{"formula": "C18H16MnN5O4", "sg": "#2", "xc": "r2SCAN+rVV10", "mean electron effective mass [m_e]": 28.00}